Computed values

formula & case & method & remark & infrared intensity I_⊥ (per cell, field perpendicular to the surface plane) [km/mol] \\
\hline
adsorbate-free Mo(110) & band of the Mo-O stretch of O bonded to Mo (one mode per cell) at the reacting site after the step MoOCl4 → MoOCl3* + Cl*, 1.1 nm² cell & r2SCAN+rVV10 & not checked against measurements; the product may have lower forms & 63 \\
adsorbate-free Ru(0001) & band of the antisymmetric deformation of CH3 bonded to C (4 modes per cell) at the reacting site before the step ZnEt* → Zn* + Et* (earlier: ZnEt2 dissociates at its bond to Et), 1.0 nm² cell & rev-vdW-DF2 & not checked against measurements & 2.0 \\